Relaxed structures from a DFT study of interstitial Li in InAlP2 (P-4m2)

They can include metastable forms and reference structures, such as a clean host or a free molecule. Learned potentials proposed many of the starting structures, and made any amorphous part.

A periodic cell (Al12In12LiP24, charge +1), relaxed in r2SCAN:
49
Lattice="-4.0164 -8.0328 -5.6938 4.0164 -8.0328 5.6938 -8.0328 4.0164 5.6938" pbc="T T T"
Li -4.01 -8.01 -2.877
Al -6.063 -5.976 -2.865
P -2.015 -12.048 -1.573
P -6.045 -8.019 -1.557
P -1.984 -8.016 -1.556
P -6.022 -3.994 -1.563
P -2.018 -3.985 -1.573
In -4.015 -12.028 -0.016
In -8.027 -3.996 -0.014
In -4.015 -4.002 -0.015
In -4.013 -8.015 0.053
P -0.003 -14.017 1.516
P -4.016 -10.039 1.547
P -0.009 -10.035 1.542
P -8.019 -6.001 1.534
P -0.006 -5.997 1.536
P -8.021 -1.991 1.532
P -4.028 -1.99 1.526
P -0.004 -2.012 1.517
P -4.019 -5.991 1.551
Al -6.023 -10.029 2.833
Al -2.012 -10.023 2.841
Al -10.01 -6.041 2.827
Al -6.023 -6.015 2.843
Al -2.01 -6.013 2.836
Al -10.011 -1.957 2.822
Al -6.022 -2 2.832
Al -2.046 -2.029 2.829
P -6.002 -12.04 4.112
P -6.007 -8.025 4.124
P -2.005 -8.017 4.12
P 1.985 -8.017 4.105
P -6.025 -4.004 4.122
P -2.006 -4.012 4.129
P -6.007 0.015 4.114
In -8.024 -7.977 5.64
In -8.028 -0.022 5.634
In -4.002 -8.016 5.68
In -0.004 -8.014 5.675
In -7.989 -4.003 5.71
In -4.013 -4.011 5.673
In -4.046 0.005 5.715
P -4.016 -6.012 7.226
P -0.011 -6.005 7.216
P -4.01 -2.01 7.231
Al -6.02 -6.006 8.509
Al -2.01 -6.011 8.515
Al -6.021 -1.996 8.512
In -4.018 -4 11.291

A periodic cell (Al12In12LiP24, charge +1), relaxed in r2SCAN:
49
Lattice="-4.0164 -8.0328 -5.6938 4.0164 -8.0328 5.6938 -8.0328 4.0164 5.6938" pbc="T T T"
Al -2.032 -6.053 -2.851
Al -6.061 -6.047 -2.87
P -6.078 -8.059 -1.59
P -6.049 -4.059 -1.557
P -2.048 -4.043 -1.571
P -2.022 -12.055 -1.541
P -2.03 -8.076 -1.538
Li -2.033 -10.058 -0.008
In -4.117 -7.991 -0.017
In -8.059 -4.039 -0.013
In -4.04 -4.039 -0.008
In -0.034 -4.028 -0.026
P -4.027 -10.073 1.511
P -0.045 -10.061 1.521
P -8.048 -6.049 1.529
P -4.045 -2.04 1.542
P -0.037 -2.027 1.527
P -0.024 -14.114 1.552
P -4.052 -6.032 1.557
P -0.024 -6.009 1.565
P -8.065 -2.046 1.551
Al -6.05 -10.077 2.825
Al 1.981 -10.066 2.833
Al -2.042 -6.066 2.84
Al -10.067 -6.049 2.776
Al -6.061 -6.045 2.844
Al 1.994 -6.048 2.841
Al -6.051 -2.028 2.832
Al -2.037 -2.038 2.826
Al -2.047 -10.078 2.9
P -6.039 -12.075 4.115
P -6.013 -8.068 4.109
P -2.034 -8.061 4.143
P 1.975 -8.057 4.121
P -6.035 -4.034 4.121
P -2.061 -4.048 4.112
P -6.061 -0.027 4.125
In -7.975 -8.122 5.686
In -4.034 -8.068 5.704
In -0.02 -8.079 5.686
In -0.089 -4.116 5.675
In -7.991 -3.959 5.698
In -4.043 -4.038 5.693
In -4.057 -0.022 5.671
P -0.04 -6.077 7.241
P -4.054 -6.048 7.231
P -4.04 -2.02 7.232
Al -2.05 -6.056 8.531
In -4.037 -4.048 11.352

A periodic cell (Al12In12LiP24, charge +1), relaxed in r2SCAN with forces of up to 0.11 eV/Å left:
49
Lattice="-4.0164 -8.0328 -5.6938 4.0164 -8.0328 5.6938 -8.0328 4.0164 5.6938" pbc="T T T"
Al -1.998 -10.044 -2.827
Al -6.012 -6.023 -2.773
P -2.005 -4.014 -1.552
P -1.999 -12.069 -1.506
P -6.015 -8.044 -1.535
P -2.012 -8.036 -1.547
P -6.014 -4.021 -1.53
Li -2.011 -14.06 0.016
In -8.028 -8.028 0.008
In -4.007 -8.032 0.015
In -11.959 -4.086 0.011
In -8.013 -4.026 0.033
In -3.998 -4.038 0.012
P 0.001 -14.058 1.544
P -4.019 -10.026 1.579
P 0.008 -10.003 1.588
P -8.03 -6.036 1.575
P -4.012 -6.032 1.566
P -0.003 -6.019 1.552
P -8.03 -2.008 1.562
P -4.02 -2.038 1.572
P 0.009 -2.039 1.578
Al -2.009 -10.055 2.865
Al -6.027 -10.035 2.868
Al -6.017 -6.019 2.856
Al -2.004 -6.027 2.851
Al -10.026 -2.009 2.859
Al -6.028 -2.014 2.862
Al -2.01 -2.004 2.852
P -5.976 -12.057 4.134
P -5.997 -8.023 4.147
P -2.027 -8.037 4.138
P -6.028 -4.018 4.15
P -2.03 -4.016 4.133
P -6.009 -0.001 4.14
P 2.026 -8.01 4.175
In -0.059 -8.109 5.699
In -7.952 -7.963 5.725
In -4.008 -8.028 5.722
In -8.032 -4.005 5.693
In -4.026 -4.013 5.7
In -0.07 -3.959 5.708
In -8.021 -0.006 5.686
P 0.032 -6.035 7.236
P -4 -2.005 7.247
P -4.005 -6.011 7.261
Al -1.996 -6.032 8.546
Al -6.015 -1.995 8.496
Al -6.008 -6.019 8.558

A periodic cell (Al24In24LiP48, charge +1), relaxed in r2SCAN:
97
Lattice="0 8.0328 11.3876 8.0328 -12.0491 0 8.0328 12.0491 0" pbc="T T T"
In 4.024 -4.023 -0.001
In 8.032 -4.012 0
In 12.04 -4.022 -0.001
In 4.022 0.002 0
In 8.031 0 0.001
In 12.04 0.002 0.001
In 8.031 4.013 0
P 8.03 -10.021 1.533
P 8.03 -6.026 1.549
P 4.027 -2.01 1.542
P 12.033 -2.01 1.543
P 4.028 2.014 1.541
P 8.03 2.007 1.549
P 12.032 2.013 1.542
P 4.014 6.024 1.549
P 12.046 6.024 1.55
P 8.03 10.026 1.535
P 8.03 -2.007 1.551
P 8.03 6.023 1.551
Al 6.018 -6.019 2.842
Al 10.039 -6.019 2.842
Al 6.027 -2.011 2.849
Al 10.031 -2.011 2.849
Al 6.028 2.014 2.849
Al 10.03 2.014 2.849
Al 14.012 2.05 2.846
Al 2.045 2.051 2.845
Al 6.018 6.019 2.844
Al 10.039 6.019 2.844
Al 5.98 10.003 2.847
Al 10.078 10.002 2.847
Li 8.035 12.055 2.836
P 6.025 -4.017 4.14
P 10.039 -4.017 4.14
P 6.025 0.001 4.135
P 10.039 0.001 4.136
P 2.011 4.031 4.149
P 6.027 4.018 4.141
P 10.037 4.018 4.141
P 14.053 4.031 4.149
P 6.021 8.021 4.147
P 10.043 8.02 4.148
P 2.024 0.002 4.155
P 14.039 0.002 4.156
In 8.031 -8.023 5.692
In 8.031 -4.014 5.69
In 4.059 0.001 5.724
In 8.031 0.003 5.692
In 12.003 0.002 5.725
In 4.025 4.022 5.693
In 8.031 4.015 5.695
In 12.038 4.022 5.693
In 4.008 8.029 5.693
In 8.032 8.024 5.694
In 12.055 8.029 5.693
In 8.031 12.051 5.775
P 8.03 -6.021 7.242
P 8.03 -2.007 7.238
P 4.015 2.015 7.243
P 8.03 2.006 7.242
P 12.046 2.016 7.244
P 4.019 6.025 7.242
P 8.03 6.022 7.244
P 12.042 6.025 7.242
P 4.018 10.035 7.244
P 12.042 10.035 7.244
P 8.03 10.02 7.259
P 8.031 14.082 7.26
Al 6.021 -2.005 8.53
Al 10.036 -2.005 8.53
Al 6.024 2.014 8.539
Al 10.034 2.015 8.539
Al 2.008 6.02 8.527
Al 6.023 6.024 8.541
Al 10.035 6.024 8.541
Al 14.05 6.02 8.528
Al 6.014 14.059 8.546
Al 10.045 14.059 8.546
Al 6.017 10.04 8.551
Al 10.04 10.039 8.551
P 6.014 -0.001 9.827
P 10.049 0 9.826
P 2.017 4.02 9.834
P 6.026 4.017 9.836
P 10.038 4.017 9.837
P 14.048 4.02 9.834
P 2.029 8.032 9.817
P 6.024 8.031 9.838
P 10.039 8.031 9.837
P 14.033 8.032 9.818
P 6.025 12.052 9.835
P 10.039 12.051 9.835
In 8.031 -4.014 11.301
In 8.031 0.045 11.346
In 4.019 12.058 11.383
In 12.044 12.058 11.384
In 8.032 16.023 11.354

A periodic cell (Al12In12LiP24, charge +1), relaxed in HSE06 with forces of up to 0.12 eV/Å left:
49
Lattice="-4.0164 -8.0328 -5.6938 4.0164 -8.0328 5.6938 -8.0328 4.0164 5.6938" pbc="T T T"
Li -4.01 -8.01 -2.877
Al -6.062 -5.975 -2.865
P -2.016 -12.047 -1.568
P -6.046 -8.018 -1.552
P -1.986 -8.015 -1.551
P -6.023 -3.993 -1.558
P -2.019 -3.984 -1.568
In -4.016 -12.029 -0.016
In -8.028 -3.997 -0.014
In -4.016 -4.002 -0.015
In -4.014 -8.015 0.053
P -0.002 -14.017 1.511
P -4.015 -10.04 1.542
P -0.007 -10.036 1.537
P -8.018 -6.001 1.528
P -4.017 -5.992 1.545
P -0.004 -5.998 1.531
P -8.02 -1.992 1.527
P -4.027 -1.991 1.52
P -0.002 -2.013 1.511
Al -6.022 -10.029 2.834
Al -2.011 -10.022 2.841
Al -10.009 -6.041 2.827
Al -6.022 -6.014 2.843
Al -2.009 -6.013 2.836
Al -10.01 -1.957 2.823
Al -6.021 -1.999 2.833
Al -2.045 -2.028 2.83
P -6.003 -12.039 4.117
P -6.008 -8.024 4.129
P -2.007 -8.016 4.125
P 1.984 -8.016 4.11
P -6.026 -4.003 4.127
P -2.007 -4.012 4.134
P -6.009 0.016 4.119
In -8.025 -7.977 5.64
In -8.028 -0.022 5.634
In -4.003 -8.016 5.68
In -0.005 -8.015 5.675
In -7.99 -4.004 5.71
In -4.014 -4.012 5.673
In -4.047 0.005 5.715
P -4.015 -6.013 7.221
P -0.01 -6.006 7.211
P -4.009 -2.01 7.226
Al -6.019 -6.006 8.51
Al -2.009 -6.011 8.516
Al -6.02 -1.995 8.513
In -4.019 -4.001 11.29

A periodic cell (Al12In12LiP24, net moment 1 μB), relaxed in HSE06:
49
Lattice="-4.0164 -8.0328 -5.6938 4.0164 -8.0328 5.6938 -8.0328 4.0164 5.6938" pbc="T T T"
Li -4.01 -8.013 -2.876
Al -6.063 -5.973 -2.863
P -2.014 -12.048 -1.57
P -6.041 -8.018 -1.56
P -1.989 -8.017 -1.557
P -6.027 -3.991 -1.56
P -2.015 -3.987 -1.567
In -8.032 -3.998 -0.01
In -4.019 -4 -0.016
In -4.014 -8.014 0.053
P -0.001 -14.025 1.52
P -4.012 -10.041 1.542
P -0.007 -10.033 1.531
P -8.013 -6.008 1.533
P -4.011 -5.99 1.547
P -0.004 -5.997 1.533
P -8.022 -1.987 1.528
P -4.028 -1.993 1.526
P 0.001 -2.01 1.52
Al -6.022 -10.028 2.828
Al -2.008 -10.024 2.837
Al -10.004 -6.044 2.828
Al -6.016 -6.012 2.842
Al -2.006 -6.013 2.838
Al -10.006 -1.957 2.827
Al -6.023 -1.998 2.831
Al -2.045 -2.03 2.827
P -6.007 -12.037 4.115
P -6.013 -8.024 4.122
P -2.005 -8.019 4.123
P 1.986 -8.019 4.104
P -6.023 -4.002 4.127
P -2.009 -4.011 4.13
P -6.013 0.017 4.115
In -8.027 -7.984 5.643
In -8.027 -0.017 5.641
In -4.006 -8.013 5.677
In -0.002 -8.019 5.675
In -7.993 -3.998 5.707
In -4.015 -4.009 5.678
In -0.002 -4.001 5.675
In -4.048 0.01 5.707
P -4.018 -6.011 7.228
P -0.01 -6.01 7.215
P -4.013 -2.002 7.228
Al -6.024 -6.01 8.512
Al -2.009 -6.008 8.515
Al -6.023 -1.995 8.514
In -4.021 -4.002 11.293

A periodic cell (Al12In12LiP24, charge +1), relaxed in DD-RSH-CAM:
49
Lattice="-4.0164 -8.0328 -5.6938 4.0164 -8.0328 5.6938 -8.0328 4.0164 5.6938" pbc="T T T"
Li -4.011 -8.013 -2.876
Al -6.064 -5.972 -2.863
P -2.015 -12.047 -1.572
P -6.039 -8.018 -1.564
P -1.992 -8.017 -1.56
P -6.026 -3.991 -1.564
P -2.015 -3.988 -1.571
In -8.031 -3.998 -0.011
In -4.019 -4 -0.015
In -4.015 -8.015 0.058
P -0.002 -14.027 1.524
P -4.013 -10.042 1.548
P -0.006 -10.035 1.536
P -8.015 -6.007 1.537
P -0.005 -5.995 1.538
P -8.021 -1.988 1.53
P -4.029 -1.992 1.529
P 0 -2.007 1.524
P -4.013 -5.99 1.552
Al -6.024 -10.027 2.828
Al -2.008 -10.023 2.838
Al -10.005 -6.043 2.828
Al -6.018 -6.012 2.843
Al -2.007 -6.013 2.839
Al -10.004 -1.958 2.825
Al -6.023 -1.998 2.832
Al -2.046 -2.03 2.828
P -6.004 -12.036 4.108
P -6.012 -8.024 4.117
P -2.006 -8.019 4.119
P 1.987 -8.019 4.099
P -6.025 -4.002 4.123
P -2.01 -4.011 4.126
P -6.008 0.018 4.11
In -8.025 -7.986 5.641
In -8.024 -0.014 5.639
In -4.007 -8.012 5.677
In -0.003 -8.018 5.674
In -7.995 -3.998 5.709
In -4.016 -4.009 5.678
In -0.004 -4.001 5.676
In -4.044 0.009 5.708
P -4.017 -6.011 7.232
P -0.009 -6.011 7.219
P -4.013 -2.003 7.231
Al -6.022 -6.01 8.511
Al -2.009 -6.008 8.515
Al -6.022 -1.994 8.514
In -4.018 -4.001 11.289

A periodic cell (Al12In12LiP24, net moment 1 μB), relaxed in DD-RSH-CAM:
49
Lattice="-4.0164 -8.0328 -5.6938 4.0164 -8.0328 5.6938 -8.0328 4.0164 5.6938" pbc="T T T"
Li -4.01 -8.013 -2.876
Al -6.063 -5.973 -2.863
P -2.014 -12.048 -1.576
P -6.04 -8.019 -1.565
P -1.989 -8.017 -1.562
P -6.027 -3.991 -1.566
P -2.016 -3.987 -1.574
In -8.031 -3.998 -0.01
In -4.019 -4 -0.016
In -4.013 -8.014 0.054
P -0.002 -14.026 1.525
P -4.012 -10.042 1.548
P -0.007 -10.034 1.537
P -8.013 -6.007 1.539
P -0.004 -5.996 1.538
P -8.022 -1.988 1.534
P -4.028 -1.993 1.531
P 0.001 -2.01 1.525
P -4.012 -5.99 1.553
Al -6.022 -10.028 2.829
Al -2.008 -10.024 2.838
Al -10.004 -6.043 2.829
Al -6.017 -6.012 2.842
Al -2.005 -6.012 2.838
Al -10.007 -1.958 2.827
Al -6.023 -1.997 2.832
Al -2.044 -2.029 2.827
P -6.006 -12.037 4.109
P -6.013 -8.024 4.116
P -2.005 -8.018 4.117
P 1.985 -8.019 4.097
P -6.024 -4.001 4.121
P -2.009 -4.01 4.125
P -6.011 0.018 4.109
In -8.027 -7.985 5.642
In -8.026 -0.016 5.64
In -4.006 -8.013 5.677
In -0.002 -8.019 5.675
In -7.994 -3.998 5.708
In -4.015 -4.009 5.678
In -0.002 -4.001 5.675
In -4.046 0.01 5.707
P -4.018 -6.011 7.234
P -0.009 -6.011 7.221
P -4.012 -2.003 7.233
Al -6.024 -6.01 8.512
Al -2.009 -6.008 8.515
Al -6.022 -1.995 8.514
In -4.021 -4.002 11.292
